Q: What does r2SCAN meta-GGA give for a $\mathrm{Pt_{i}}$ center in α-gallium nitride (charge state +4) (remark: such values missed their lab check)?
A: The initial-state N 1s BE shift vs. pristine bulk (one atom, 2.1 Å from defect center) is 2.13 eV, the initial-state N 1s core-level binding energy shift relative to the pristine crystal, averaged over 2 atoms at 2.2 Å from the defect center (lower value of 2 inequivalent site types at that distance) is 2.54 eV, the average initial-state N 1s core-level shift (CLS, binding-energy scale) from pristine bulk for 2 atoms in the shell 2.2 Å from the defect center, higher in value of the shell's 2 environments is 2.73 eV, the initial-state N 1s BE shift vs. pristine bulk (one atom, 2.4 Å from defect center) is 2.52 eV and the initial-state N 1s BE shift vs. pristine bulk (one atom, 3.8 Å from defect center) is 1.29 eV.